Calculated properties

r2SCAN run on AlN, Si_{Al}–Ti_{Al}, charge -1, C1 symmetry, atom: the defect's Si, with 4 N as neighbours finished: Einstein frequency along the stiffest axis (all other atoms fixed) = 630 cm-1, single-atom vibrational frequency along the axis of intermediate stiffness with all other atoms frozen = 534 cm-1, lowest principal Einstein frequency of the atom with the rest of the lattice held fixed = 523 cm-1
r2SCAN run on 4H-SiC, B_{C}–F_{i}, 4H polytype, charge +1, Cs symmetry, atom: the defect's B, with 1 F and 3 Si as neighbours finished: Einstein frequency along the stiffest axis (all other atoms fixed) = 827 cm-1, single-atom vibrational frequency along the axis of intermediate stiffness with all other atoms frozen = 782 cm-1, lowest principal Einstein frequency of the atom with the rest of the lattice held fixed = 545 cm-1